{"formula": "hydroxylated rutile-phase SnO2(110) bearing 4.7 terminal and 4.7 bridging OH groups per nm²", "case": "reaction O-Ga(NMe2)2* + H2O → O-Ga(NMe2)(OH)* + HNMe2 (co-reactant's ligand exchange; following O-H* + Ga(NMe2)3 → O-Ga(NMe2)2* + HNMe2; the grafted Ga is bonded to one O and one OH of the surface), lateral cell area of 1.29 nm²", "xc": "rev-vdW-DF2//r2SCAN+rVV10", "remark": "r2SCAN+rVV10 missed its lab check on barriers; a barrierless path may exist; sensitive to the slab's thickness; the reference surface relaxed to a lower form; the starting surface has a lower form; the surface rearranged as it relaxed", "reverse barrier (from the adsorbed products) [eV]": 0.88}
{"formula": "Hf1 O4 Zr1", "sg": "Pc", "case": "substitutional W impurity at the Hf site, polar orthorhombic phase, Hf and Zr in alternate (001) planes, charge 0, spin 1, about C1 symmetry, nucleus: Zr with 7 O at 2.04 to 2.26 Å, 3.44 Å from the atom with the most spin", "xc": "HSE", "remark": "not checked against measurements", "quadrupole coupling eQVzz/h of ⁹¹Zr [MHz]": 20.0, "field-gradient asymmetry η": 0.72}
{"formula": "the gas-phase dissociative electron attachment e⁻ + TiCl4(py) → TiCl3(py)⁻ + Cl", "case": "py: pyridine", "xc": "PBE0-D3(BJ)//ωB97X-D3(BJ)", "remark": "not checked against measurements", "thermochemical threshold energy at 0 K [eV]": 1.39}
{"formula": "adsorbate-free Al(111)", "case": "reaction Ta(NMe2)5 → Ta(NMe2)4* + NMe2* (dissociative adsorption), lateral cell area of 1.10 nm²", "xc": "rev-vdW-DF2//r2SCAN+rVV10", "remark": "r2SCAN+rVV10 missed its lab check on barriers; a lower path may exist; the saddle may be that of another motion", "activation barrier (from the adsorbed state) [eV]": 0.77, "transition-state energy (relative to the separated reactants) [eV]": -0.07, "overall barrier (largest rise from any state to a later one) [eV]": 0.77}